Calculated properties

MgO (Fm-3m), interstitial H, charge -1, Td symmetry by HSE06 at r²SCAN's lattice -> mean distance from H to 4 Mg neighbours (for the defect's H) 1.767 Å